When the Ir(111)-mediated conversion of the BOC(CH₃)(CHC(CH₃)(O)) adsorbate to acetylacetonate and B adspecies (acac: acetylacetonate) is calculated with rev-vdW-DF2 (remark: not checked against measurements), the reaction energy with each species adsorbed separately is 0.95 eV.